At the rev-vdW-DF2 level, CO2 on O/Rh(111) at an O precoverage of 9.9 atoms/nm² (lateral cell area: 1.01 nm²) (remark: the search may have missed a lower arrangement of the layer) shows an adsorbate O–C bond length of 1.17 Å. According to rev-vdW-DF2, CF2O/Cu(111) has an adsorbate O–C bond length of 1.18 Å and an adsorbate C–F bond length of 1.33 Å.